Computed values

At the SevenNet-l3i5 (machine-learned potential) level, Ag (elemental silver) [I4/mmm] shows a total energy with respect to the face-centered cubic phase of 29.87 meV per atom.

According to LAK, Ir [Im-3m] (remark: doubtful) has a total energy with respect to the face-centered cubic phase of 466.9 meV per atom.

At the MEAM (force field) level, Pd (palladium) [I4/mmm] shows a total energy with respect to the face-centered cubic phase of 77.43 meV per atom.

At the GGA-PBEsol level, body-centered cubic nickel (remark: doubtful: it includes the strain energy of another functional's geometry) shows a total energy with respect to the face-centered cubic phase of 106.1 meV per atom.